Calculated properties

With PBE, we obtain for Hf2 O8 Ti1 Zr1 (#21) (remark: doubtful: the cell and its end members may not have kept one structure) a mixing energy relative to HfZrO4 and HfTiO4 in the I-4m2 structure of 4.705 meV per atom.